Computed values

## tetragonal BaScSe2F [#123]
r2SCAN results
one-dimensional rms displacement of Ba atoms at 298 K: 0.114 Å
one-dimensional rms displacement of Sc atoms at 298 K: 0.081 Å
one-dimensional rms displacement of Se atoms at 298 K: 0.097 Å
one-dimensional rms displacement of F atoms at 298 K: 0.121 Å

## α-AgF2 [#61], T/K = 300
r2SCAN results
upper cut-off frequency enclosing 50% of the integrated spectral thermal conductivity κ(ω) for 100 nm grains: 65 cm-1
upper cut-off frequency enclosing 90% of the integrated spectral thermal conductivity κ(ω) for 100 nm grains: 354 cm-1

## rhombohedral NaSr3NbO6 [#167], p-type carriers
r²SCAN with spin–orbit coupling results
Seebeck coefficient at 300 K and a carrier concentration of 1e+18 cm⁻³: 737 μV/K
Seebeck coefficient at 300 K and a carrier concentration of 1e+19 cm⁻³: 539 μV/K
Seebeck coefficient at 300 K and a carrier concentration of 1e+20 cm⁻³: 342 μV/K
Seebeck coefficient at 300 K and a carrier concentration of 1e+21 cm⁻³: 151 μV/K

## hexagonal Mo15S19 [#176], Mo 3d level, reference: molybdenum, in space group 229
r2SCAN results
binding energy E_B (E_F = 0): 227.43 eV
BE shift: -0.47 eV
ΔBE (initial-state contribution): -0.34 eV
final-state contribution to the core-level shift: -0.13 eV